Calculated properties

According to PBEsol, Si: the Si(001) surface with 1 C and 2 H added, and 2 Si removed, structure 6e1ddb has an E − E_initial of -1.89 eV.